optB88-vdW predicts that NbCl2Br2 (Cm) (at 6 GPa) has a computed minimum vertical band gap of 0.779 eV. LDA gives monoclinic Sc$_{4}$InGaN$_{6}$ (Pm) an electron band mass of 0.43 m0. MACE-MPA-0 (machine-learned potential) gives tetragonal MoC$_{2}$ (I4/mmm) (remark: without LO-TO splitting) a highest Γ-point phonon frequency of 1080 cm⁻¹. Measurements on AlSb (sphalerite, F-43m) at ambient pressure find a density of 4.218 g/cm³. PBE gives rock-salt AlSb (Fm-3m) (at 0.5 GPa) a ρ of 5.220 g cm⁻³, a ⟨d$_{NN}$⟩ of 2.871 Å and a shortest distance between aluminum and a neighbouring atom of 2.871 Å. mBJ gives monoclinic ordered Ge$_{0.5}$Sn$_{2.5}$N$_{4}$ (Pm) (remark: doubtful) a directionally averaged hole effective mass (harmonic mean) of 2.331 m0. PBE gives orthorhombic NbWB$_{2}$ (Amm2) a mean density of states in a window of roughly ±0.2 eV centred on E$_{F}$ of 0.363 states/eV per atom and a mean magnitude of the group velocity on the Fermi surface of 6.033 10⁵ m/s. LDA gives rhombohedral NaDyS$_{2}$ (R$\bar{3}$m) a mean density of states in a window of roughly ±0.2 eV centred on E$_{F}$ of 3.653 states/eV per atom, a mean magnitude of the group velocity on the Fermi surface of 0.178 10⁵ m/s, a spin polarisation in the vicinity of the Fermi level of -100 % and a largest on-site spin moment of 4.809 μB. r²SCAN+D3(BJ) gives Zr3STe5 (P3m1) a computed band gap of 0.00 eV.